M'-YTaO$_4$, +2.4% biaxial strain in the (010) plane | GGA-PBEsol | strain energy per atom 13.75 meV/atom | avg. in-plane stress (+ = tension) 7.444 GPa
LaFe$_4$P$_{12}$ [Im-3, No. 204], -1.6% uniaxial strain along [111] | PET-OMAD-S (machine-learned potential) | strain energy per atom 3.054 meV/atom | σ$_{uniaxial}$ (tensile > 0) -4.475 GPa
AlN, -4.5% uniaxial strain along [11-20], other dimensions held | PBE+D3(BJ) (remark: doubtful: it includes the strain energy of another functional's geometry) | strain energy per atom 16.57 meV/atom
Cs$_6$AuCuO$_2$ [P-6m2, No. 187], +1% biaxial strain in the (0001) plane | MACE-MPA-0 (machine-learned potential) | strain energy per atom 0.622 meV/atom | avg. in-plane stress (+ = tension) 0.244 GPa